* L10 FeNi (110) surface (space group P4/mmm), 8.7 Å thick film: optB86b-vdW work function 4.82 eV
* CoPtGe, (010) slab, thickness t ≈ 9 Å (ordered-cell indices): MS-PBEl work function 4.90 eV
* Ca2AlSi, (010) film, about 11 Å thick (on the ordered crystal's own axes): DFT-r2SCAN work function 3.39 eV
* PtAuSn4 (space group P4/mmm), (101) surface, 3.8 Å film: DFT-PBEsol work function 4.28 eV
* rhombohedral CuPt$_2$ (0001) surface (space group R-3m), 13.2 Å thick film: DFT-r2SCAN work function 5.67 eV
* tetragonal MoZr$_5$ (101) surface (space group P4/mmm), 6.4 Å thick film: r2SCAN+SOC work function 3.39 eV
* Ni3Ge2 (space group R-3m), (0001) surface, 6.1 Å film: r2SCAN+rVV10 work function 4.79 eV
* hexagonal Cu$_3$SrSi$_2$ (10-10) surface (space group P6$_3$/mmc), 7.0 Å thick film: DFT-PBEsol work function 4.12 eV
* tetragonal In$_2$Ca$_4$O (001) surface (space group I4$_1$/amd), 20.5 Å thick film: DFT-HSE06 work function 3.22 eV
* Pd8Cu, (110) film, about 12 Å thick ({100} on the underlying cubic axes), with Au for the outermost Pd: DFT-HSE06 work function 5.12 eV
* Pd$_3$NbZr$_4$, (110) slab, thickness ~7 Å, Ag replacing the outermost Pd atoms: DFT-PBEsol work function 4.22 eV
* CaScBi2 (space group R-3m), (11-20) surface, 12.7 Å film: DFT-r2SCAN work function 4.43 eV
* tetragonal RhZrMg (100) surface (space group P4/nmm), 9.7 Å thick film: HSE12s work function 3.75 eV
* Ca2ScO3 (space group Immm), (001) surface, 4.9 Å film: MS0 work function 3.14 eV
* rhombohedral Ga$_4$Ni$_3$Sr$_3$ (11-20) surface (space group R3m), 15.4 Å thick film: DFT-PBEsol work function 3.03 eV
* PuAl4 (space group Imma), (100) surface, 8.8 Å film: DFT-PBEsol (remark: not the ground state) work function 3.71 eV
* orthorhombic Sn$_2$CuAu$_2$Ni (100) surface (space group Immm), 7.9 Å thick film: r2SCAN+rVV10 work function 4.69 eV
* monoclinic IrSb$_2$ (001) surface (space group P2$_1$/c), 9.1 Å thick film: DFT-PBEsol work function 4.62 eV
* tetragonal NiSe (100) surface (space group P4$_2$/mnm), 9.6 Å thick film: DFT-HSE06 work function 5.68 eV
* InLa, (110) slab, thickness ~14 Å, Ag replacing the outermost In atoms: DFT-r2SCAN work function 2.98 eV
* PtLaAs, (110) slab, ~7 Å thick, indexed on the ordered crystal's axes, outermost La replaced by Gd: DFT-r2SCAN work function 3.99 eV
* tetragonal Ag$_4$Zr (110) surface (space group I4/m), 18.5 Å thick film: DFT-r2SCAN work function 4.40 eV
* orthorhombic TiScN (100) surface (space group Pnma), 8.0 Å thick film: MS-PBEl (remark: doubtful: the cells may differ in a second way, such as a distortion that only some of them made, so their differences needn't come from the stated change) work function 3.08 eV
* hexagonal In$_2$Pd$_4$ZrHf (11-20) surface (space group P-6m2), 11.2 Å thick film: DFT-r2SCAN work function 4.37 eV